Computed values

| compound | space group | system | functional | result |
|---|---|---|---|---|
| Ba5As2 | C2/c | Sr substituting for Ba (4-fold site), 10% Sr | r²SCAN | unit-cell edge length a 17.82 Å; lattice constant b 7.622 Å; c 8.730 Å; average distance from the dopant site to its 4 nearest neighbors 3.294 Å; relative change in mean atomic volume -1.915 % |
| HgGeF₆ | R3̄, rhombohedral | Cl substitutional on F (ClF), on 1 of 24 sublattice sites | HSE06 | unit-cell edge length a 5.435 Å; c 14.31 Å; average distance from the dopant site to its nearest neighbor 2.320 Å; relative change in mean atomic volume 3.849 % |
| NaInAs | P1̄, triclinic | - | HSE06 | unit-cell edge length a 4.233 Å; lattice constant b 5.614 Å; c 7.523 Å; mass per unit volume 4.345 g/cc; average nearest-neighbor distance 2.796 Å; mean As–neighbor distance (7 nearest neighbors) 2.933 Å |
| MoCo6Al | P-6m2 | Fe substituting for Co (site 2 of 2), 1 in 18 | PBEsol | unit-cell edge length a 5.013 Å; c 4.050 Å; average distance from the dopant site to its 12 nearest neighbors 2.508 Å; relative change in mean atomic volume 0.352 % |